According to ωB97M-V//ωB97X-D3(BJ), bond cleavage in isolated AsH$_2$(NiPr$_2$)⁻ giving AsH$_2$ + NiPr$_2$⁻ (remark: not checked against measurements; the ion is at best metastable) has a dissociation energy at 0 K of 0.79 eV.
At the DD-r²SCAN + one-dimensional multiphonon theory with HSE06 coupling level, Cu on Y's site in cubic Y2O3 [Ia-3] (on the Y site with 6 O neighbours at a mean 2.28 Å, net spin 2 μB at charge 0 and 1 μB at charge -1, in a metastable form at charge -1) (remark: the host also self-traps holes; from an extrapolated curve; other routes probably dominate; such values missed their lab check badly, and real capture can be far faster) shows a direct nonradiative multiphonon hole capture cross section at T = 300 K, initial charge state -1 of 3.6e-17 cm².
At the PBEsol on HSE06 geometries level, an In-on-Hf substitution ($\mathrm{In_{Hf}}$) in hafnium dioxide [#29] (charge +1, spin 1, about C1 symmetry, nucleus: O with 3 Hf at 2.11 to 2.25 Å and 1 O at 2.34 Å, 4.43 Å from the atom with the most spin) (remark: a lower, rearranged state exists; the electron may be partly the host's own) shows a ¹⁷O hyperfine coupling (A$_{xx}$ + A$_{yy}$ + A$_{zz}$)/3 of -14.3 MHz, a ¹⁷O anisotropic HFCC A$_{aniso}$ (A∥ = A$_{iso}$ + 2A_aniso) of -27.4 MHz, a ¹⁷O C$_Q$ of -4.49 MHz and a Voronoi atomic spin population ρ of 0.365 electrons.
According to r²SCAN on HSE06 geometries, the Y–N complex ($\mathrm{Y_{La}}$–$\mathrm{N_{O}}$) in A-lanthanum(III) oxide (charge 0, spin 1/2, on the O site with 6 La at a mean 2.73 Å, about Cs symmetry, nucleus: La with 6 O at 2.36 to 2.72 Å and 1 N at 2.71 Å, 2.71 Å from the atom with the most spin, mean of 2 alike) (remark: the isotropic part lacks core polarization) has an isotropic part of the ¹³⁹La hyperfine tensor of 28.9 MHz and a lanthanum-139 axial hyperfine parameter b (with A∥ = a + 2b) of 15.7 MHz.
According to r²SCAN ΔSCF, an O atom (neighbours In at 2.06 Å (which has 5 O), In at 2.17 Å (6 O), In at 2.20 Å (4 O); 2.69 Å from the defect) at an O vacancy with one H 2.8 Å away (charge -1; as H on metal; the missing O was bonded to 4 In; the metals nearest to the vacant site are In at 1.8 Å, In at 2.1 Å, In at 2.1 Å, In at 2.6 Å and In at 3.7 Å) in amorphous In$_2$O$_3$ (a-In$_2$O$_3$) (remark: not checked against measurements; a learned potential made the glass; it may ionize in a larger cell; metals trap two of the electrons, and in HSE06 such forms are almost never as stable as charge +1; without the cell's charged background, about 0.2 eV higher per unit of positive charge) has an O 1s core-level shift (CLS) from the mean O binding energy in the pristine film of -0.51 eV.
According to r²SCAN on r²SCAN+rVV10 geometries, an O atom (bonded to Ru) of intact adsorbed RuO4 on adsorbate-free Pt(111) (0.94 nm⁻² coverage) (remark: a charge-transfer final state, so the main line may lie higher) has a Bader atomic charge q(O) in the core-hole final state, hole charge counted of -0.49 e and a screening electrons gained by the adsorbate with the core hole (Bader count, which overstates charge transfer) of 0.96.
At the r²SCAN+rVV10 level, a lone Re adatom on an octahedrally coordinated (1T) ZrS$_2$ monolayer (remark: this method missed its lab check on barriers) shows a hopping diffusion barrier E$_{hop}$ along the lowest-barrier direction of 0.786 eV.
At the r²SCAN+rVV10 level, ZB AlN containing 4.17% strontium and 4.17% zirconium (cation basis) (fully relaxed, single Al$_{44}$Sr$_2$Zr$_2$N$_{48}$ SQS) shows an ECN of N of 3.8 and an average bond length of N of 1.905 Å.
According to HSE06 on r²SCAN+rVV10 geometries, layered hexagonal (held flat) Al0.75Sc0.25N with O on 6.25% of the anion sites and compensating vacancies on 2.08% of the cation sites (clamped to the wurtzite phase's (0001) plane at +1% biaxial strain, one quasi-random Al35Sc12N45O3 cell) (remark: not checked against measurements) has an anion-aligned VBM shift from the wurtzite film of 1.12 eV and a conduction band minimum relative to that of the wurtzite film, aligned at the anions of -0.34 eV.
According to CCSD(T)//ωB97X-D3(BJ), the reaction BBr$_3$(g) + SiH$_2$Cl$_2$(g) → BBr$_2$SiHCl$_2$(g) + HBr(g) (remark: not checked against measurements; its basis overbinds saddles with such heavy atoms, so the barrier is probably too low) has a ΔH‡ (298 K, singlet path, vs. separated reactants) of 152.0 kJ mol⁻¹.
At the harmonic transition-state theory on RPBE//rev-vdW-DF2 level, the reaction Al(CH3CH(CH2)CH3)2(Me-amd)* → Al(CH3CH(CH2)CH3)2* + Me-amd* on Al/Ru-terminated RuAl(110) (Me-amd: N,N'-dimethylacetamidinate) shows a log10 of the reverse rate constant in s⁻¹ at 300 °C, per site at unit coverages of 5.0 and a log10 of the probability of reaction per surface impingement from the gas at 300 °C of -12.3.
At the PBEsol on HSE06 geometries level, the Co–In complex ($\mathrm{Co_{i}}$–$\mathrm{In_{Si}}$) in diamond cubic silicon [#227] (charge 0, spin 1, about C3v symmetry, nucleus: Si with 4 Si at 2.34 to 2.37 Å, 4.53 Å from the atom with the most spin, mean of 6 alike) (remark: the isotropic part lacks core polarization) shows an isotropic HFCC of ²⁹Si of -4.89 MHz and an axial spin-dipolar term b of the ²⁹Si A-tensor (A∥ = a$_{iso}$ + 2b) of -1.08 MHz.
At the r²SCAN level, a K-on-Mo substitution ($\mathrm{K_{Mo}}$) in molybdenum disilicide [#139] shows a Bader charge on K of 0.45 e, a magnetic moment on the K atom of 0 μ_B, a relaxation volume of 16.8 Å^3, a minimum K-Si distance of 2.74 Å and a minimum K-Mo distance of 3.21 Å.
At the r²SCAN on HSE06 geometries level, the Zr–N complex ($\mathrm{Zr_{Al}}$–$\mathrm{N_{O}}$) in alpha-aluminium oxide [#167] (charge -1, spin 1/2, about C1 symmetry, nucleus: O with 3 Al at 1.81 to 2.04 Å and 1 Zr at 2.22 Å, 2.22 Å from the atom with the most spin) shows a Voronoi atomic spin population ρ of 0.042 electrons.
At the r²SCAN-D4//ωB97X-D3(BJ) level, the ligand redistribution Rh(CH$_3$)F$_5$(g) + Al(CH$_3$)$_3$(g) → Rh(CH$_3$)$_2$F$_4$(g) + Al(CH$_3$)$_2$F(g) (remark: not checked against measurements; a species has a lower, rearranged form; a species is a high-lying quartet, not what would really form) shows a molar reaction enthalpy Δ$_r$H at T = 298 K of -315.4 kJ mol⁻¹.
At the r²SCAN on HSE06 geometries level, the vacancy–P complex ($\mathrm{Va_{Zr}}$–$\mathrm{P_{Si}}$) in zirconium orthosilicate [#141] (charge 0, spin 1/2, about C1 symmetry, nucleus: Si with 4 O at 1.60 to 1.70 Å, 1.7 Å from the atom with the most spin) (remark: this charge is never the stable one) shows a Voronoi atomic spin population ρ of -0.009 electrons.
According to RPBE//rev-vdW-DF2, the reaction HCOOH* → COOH* + H* on Ru(0001) precovered with 9.8 O per nm² (1.02 nm² cell) (remark: the barrier may be too high, as the path starts above the reactants' lowest state) has an E$_{TS}$ − E$_{IS}$, with the adsorbed reactant as initial state of 1.26 eV, an E$_a$ of the reverse step, with the products adsorbed apart as the reference of 0.93 eV and a change in apparent activation energy relative to the clean surface, both measured from the gas phase of 0.78 eV.
According to r²SCAN, C diffusion along the coincidence interface of Ir(111) with TiN(001) (16:11 surface unit cells, twist angle 4.3°, in-plane strain in TiN of 3.6% and 0.3%) (remark: this method missed its lab check; an idealized interface) has a ΔE$_{seg}$ (reference: most stable solute site in bulk Ir, negative = segregation favored) of -2.37 eV.
At the harmonic transition-state theory on rev-vdW-DF2 level, the reaction AlH3(N(CH3)3)* → AlH2(N(CH3)3)* + H* on Mo(110) precovered with 3.6 N(CH3)2 per nm² (1.12 nm² cell) (remark: this method missed its lab check on clean surfaces' barriers; the layer rearranges into a higher form than its reference, and a lower one may exist; it may split as it lands; may be too fast, as any rise to the separated fragments isn't counted) shows a log10(k$_f$/s⁻¹) at 200 °C of 12.9, a log10(k$_f$/s⁻¹) at 300 °C of 13.0 and a log10(k$_f$/s⁻¹) at 400 °C of 13.0.
At the rev-vdW-DF2 level, the band of the Si-O stretch of OH bonded to Si (mixed with the motion of the slab's own bonds; bend of OH bonded to Si; the higher in wavenumber of 2 such; 5 modes per cell) at the reacting site before the step Sn-O-H* + HfCl4 → Sn-O-HfCl3* + HCl (earlier: SnCl4 binds at O-H and loses Cl as HCl, then H2O replaces the grafted group's Cl with OH, releasing HCl (three times)) on low-cristobalite SiO$_2$(101) (single-silanol coverage: 4.9 nm⁻²) (cell covering 1.6 square nanometres) shows an average bond length for the stretching mode of 1.632 Å.
According to HSE06 on r²SCAN geometries, an In atom (bonded to 6 O at 2.13 to 2.43 Å) in amorphous In-Zn oxide (In:Zn = 5:1) (defect-free, quenched sample 3) (remark: such values missed their lab check, which had only other elements; a learned potential made the glass) has a ¹¹⁵In NQCC (C_Q) of 182 MHz.
At the r²SCAN level, interstitial O near the Al$_2$O$_3$/GaN(0001) interface (0.0 Å into the GaN from interface 2, the N face, (000-1), of GaN against Al2O3, bonded to 3 Ga at charge +2, bonded to 3 Al at charge -2) (remark: one site in one model; not converged with the cell's size; its depth differs with its charge; the same calculation in HSE06 missed its lab check) shows a spacing of the (q/q−1) and (q+1/q) charge transition levels, U_eff = ε(q/q−1) − ε(q+1/q), at q = -1 of -1.21 eV.
According to HSE, an O vacancy near the interface of orthorhombic Hf$_{0.5}$Zr$_{0.5}$O$_2$(100) on amorphous Al$_2$O$_3$ (depth 2.8 Å into o-Hf$_{0.5}$Zr$_{0.5}$O$_2$ measured from interface 2, 2 Hf + 2 Zr coordination) (remark: one site in one model; this method missed its lab check) has a vertical 0 → -1 transition level above the valence band maximum of orthorhombic Hf$_{0.5}$Zr$_{0.5}$O$_2$ of 5.68 eV, a lattice relaxation energy following the vertical 0 → -1 transition of 0.51 eV, a vertical -1 → 0 transition level above the valence band maximum of orthorhombic Hf$_{0.5}$Zr$_{0.5}$O$_2$ of 4.35 eV, a lattice relaxation energy following the vertical -1 → 0 transition of 0.82 eV and a ΔQ (0/-1) of 2.4 amu^½ Å.
According to CCSD(T)//ωB97X-D3(BJ), gaseous Ag(Me-amd) (name: (N,N'-dimethylacetamidinato)silver) (remark: not checked against measurements) has a vertical IP of 6.88 eV, a first adiabatic ionization energy of 6.71 eV, an electron affinity at the fixed neutral geometry of 0.59 eV, an EA (adiabatic, to the rearranged anion) of 0.98 eV and a VDE of the rearranged anion of 1.64 eV.
At the r²SCAN on r²SCAN+rVV10 geometries level, a C atom (bonded to 3 H and N; C-N 1.47 Å; one of 2 alike) of intact adsorbed Sn(NMe2)4 on clean GaAs(110) slab (0.74 nm⁻² coverage) (remark: partly dissociated, with a bond stretched by over 18%) shows a ground-state partial charge on C from Bader analysis of 0.30 e, a Bader atomic charge q(C) in the core-hole final state, hole charge counted of -0.80 e, a screening electrons gained by the adsorbate with the core hole (Bader count, which overstates charge transfer) of 0.23 and a max–min spread in initial-state C 1s chemical shifts among like atoms of 0.24 eV.
At the r²SCAN level, a Zn atom (bonded to 4 O; 3.42 Å from the defect) at interstitial H (charge -1; as H on metal; nearest metals Zn at 1.7 Å, Ga at 1.8 Å, Zn at 3.1 Å, Zn at 3.2 Å and Ga at 3.2 Å) in amorphous oxide of Ga and Zn in the atomic ratio 1:1 (remark: such values missed their lab check; a learned potential made the glass; usually not the lowest form at this charge) shows a ⁶⁷Zn NMR quadrupolar coupling parameter C_Q of 23.6 MHz and a η$_Q$ of 0.60.
At the harmonic transition-state theory on RPBE//rev-vdW-DF2 level, the elementary step SiH$_3$CH$_3$* → CH$_3$* + SiH$_3$* on CoSi(100) (Co/Si termination) precovered with 8.5 Cl per nm² (1.17 nm² of surface per periodic cell) (remark: the saddle has no imaginary mode on a rigid slab; the layer rearranges into a higher form than its reference, and a lower one may exist) shows a log10 γ (reaction probability per gas-phase collision with the surface, no blocking by the layer, 300 °C) of -41.7.
At the r²SCAN level, an In atom (bonded to 5 O; 2.89 Å from the defect) at an O vacancy (charge +2; the missing O was bonded to 2 In, 1 Ga and 1 Zn; nearest metals In at 2.3 Å, Zn at 2.3 Å, In at 2.9 Å, Ga at 2.9 Å and Ga at 3.4 Å) in amorphous 2:3:1 indium-gallium-zinc oxide (remark: not checked against measurements; a learned potential made the glass; without the cell's charged background, about 0.2 eV higher per unit of positive charge; with the core hole its sign may differ) shows an In 1s binding energy shift without final-state effects, relative to the In average in the defect-free film of 0.29 eV and an In 1s binding energy shift without final-state effects, relative to the same atom in the absence of the defect of 0.06 eV.
According to rev-vdW-DF2//r²SCAN+rVV10, the removal of one surface atom as NbO2(g) on niobium (110) surface, bare before adsorption, with 19.6 × 10¹⁴ O atoms/cm² adsorbed (simulation cell with a 0.92 nm² cross-section parallel to the surface) (remark: not checked against measurements; a rebuilt layer, which a real surface needn't reach; an upper bound) has a ΔE$_{rem}$ (minimum over sites found, any ligands supplied by the surface) of 9.52 eV.
According to HISS, V_O defect in amorphous In-Ga oxide, In/Ga = 1/2 (remark: a learned potential made the glass; not checked against measurements; in r2SCAN it would probably ionise first at most sites; a larger cell would probably lower r2SCAN's barrier at most sites) has a standard deviation over sites of the lowest single-hop vacancy migration barrier, charge 0 of 0.72 eV.
At the r²SCAN level, a Ga atom (bonded to 4 O; 2.67 Å from the defect) at an O vacancy (charge +2; the missing O was bonded to 2 Ga and 1 Zn; nearest metals Zn at 2.2 Å, Ga at 2.7 Å, Ga at 3.3 Å, Ga at 3.5 Å and Zn at 3.5 Å) in amorphous oxide of Ga and Zn in the atomic ratio 2:1 (remark: such values missed their lab check; a learned potential made the glass) shows a C_Q (e²qQ/h) of ⁷¹Ga of -14.5 MHz and a η$_Q$ of 0.76.
According to HISS, W on In's site next to interstitial F in InGaZnO4 [P2/m] (with its cations ordered, on the In site with 6 O neighbours at a mean 2.19 Å, net spin 0 μB at charge +2 and 1 μB at charge +1, in a metastable form at charge +1) (remark: such values missed their lab check) has a relaxation energy in charge state +2, from the equilibrium geometry of charge state +1 of 1.16 eV, a S (q = +2, from the q = +1 geometry) of 32, an effective vibrational quantum ħΩ at charge +2 along the generalized coordinate Q between charge states +2 and +1 of 32 meV, a relaxation energy in charge state +1, from the equilibrium geometry of charge state +2 of 1.21 eV, a S (q = +1, from the q = +2 geometry) of 35 and an effective vibrational quantum ħΩ at charge +1 along the generalized coordinate Q between charge states +2 and +1 of 30 meV.